{"compound": "rhombohedral Sc4Pd2AgIn", "space_group": "R-3m", "system": "neutral point defect V_{Pd}, calculated in a cell of 32 atoms", "method": "r2SCAN", "average nearest-neighbor outward relaxation at the defect site [Å]": -0.004, "maximum host-atom displacement Δr_max [Å]": 0.086}
{"compound": "RbCaF3", "space_group": "P4/mbm", "method": "PBEsol", "wavenumber of the lowest-lying optical phonon at the Brillouin zone centre (negative if imaginary) [cm^-1]": 38.91}
{"compound": "monoclinic potassium tetrachloroaurate", "space_group": "P2_1/c", "system": "point defect Co_{Au} (site 1 of 2), site fraction 1/4", "method": "r2SCAN", "remark": "doubtful", "computed largest gap near E_F [eV]": 1.182}
{"compound": "monoclinic ordered CdSnP0.5As1.5", "space_group": "C2", "method": "WC", "enthalpy of formation [eV atom⁻¹]": -0.08}
{"compound": "orthorhombic Ti7Rh", "space_group": "Immm", "system": "(100) surface, t_film = 7.7 Å", "method": "r2SCAN", "work function φ [eV]": 3.45}
{"compound": "trigonal Ta2VO6", "space_group": "P-31m", "method": "PET-OMat-S (machine-learned potential)", "remark": "without LO-TO splitting", "highest optical phonon frequency at Γ [cm^-1]": 699}
{"compound": "hexagonal Mg3RuPd2Sn3", "space_group": "P-62m", "system": "point defect Ga_{Sn}, site fraction 1/9", "method": "HSEsol", "density of states within about 0.4 eV of the Fermi energy [states/eV per atom]": 0.317}
{"compound": "rhombohedral Pd3Se8", "space_group": "R-3", "system": "neutral point defect O_{i}, calculated in a cell of 44 atoms", "method": "PBEsol", "density of states within about 0.4 eV of the Fermi energy [states/eV per atom]": 0.486}
{"compound": "trigonal ordered ZnS0.5Se0.375Te0.125", "space_group": "P3m1", "system": "neutral point defect V_{S} (site 3 of 4), pure-element reservoirs, 48-atom supercell", "method": "r2SCAN", "E_form [eV]": 4.11}
{"compound": "triclinic ordered BTe0.25Se0.75S", "space_group": "P1", "method": "LDA", "harmonic mean of the directional hole effective masses [m_e]": 0.519}
{"compound": "Sc4InAlN6", "space_group": "P2/m", "system": "Cd substituting for Al, 1 in 4", "method": "HSE06", "computed largest gap near E_F [eV]": 2.014, "computed energy of the lowest unoccupied state relative to the highest occupied state [eV]": 0.000}
{"compound": "tetragonal Sc6ZnSnN8", "space_group": "P-42m", "method": "r2SCAN", "a [Å]": 4.878, "c-axis length [Å]": 9.646}